Calculated properties

r2SCAN gives the (1 0 0) face of Rb<sub>2</sub>VF<sub>2</sub>Br<sub>4</sub> [I4/mmm, no. 139] (11.2 Å film) an average distance from each atom to its closest neighbor of 2.477 Å, a film thickness measured between the outermost atomic centers of 10.96 Å and a shortest interatomic distance of 1.771 Å.
PBEsol gives the (0 1 0) face of AgInZrTe<sub>3</sub> [P2<sub>1</sub>/m, no. 11] (10.2 Å film) an average distance from each atom to its closest neighbor of 2.815 Å, a film thickness measured between the outermost atomic centers of 10.02 Å and a shortest interatomic distance of 2.654 Å.